Simulation summary

Calculations on one HCl molecule on free-standing monolayer h-BN with a triangular 16-atom hole (ten B and six N) whose 12 rim atoms are replaced by O (at the saddle point for crossing the sheet, with one of the relaxed defect's two inequivalent sides defined as upper) with r²SCAN+rVV10 yield a height of its centre of mass above the sheet's mid-plane of -0.16 Å, a lateral COM distance from the defect centre of 0.68 Å, an acute angle between the line from the molecule's Cl to its H and the sheet's normal of 87 degrees, a net Bader charge on the molecule of -0.01 e, a shortest contact distance d_min from H in the molecule to O in the sheet of 2.04 Å and an intramolecular Cl-H bond length of 1.287 Å.